* Ta at a (11$\bar{2}$1)[1$\bar{1}$00] STGB in hcp Ru, solute concentration per unit boundary area: 1.19 nm⁻²: RPBE (remark: the same calculation in r2SCAN missed its lab check) minimum segregation energy over all sites, relative to the most stable bulk Ru site (negative if bound) -0.30 eV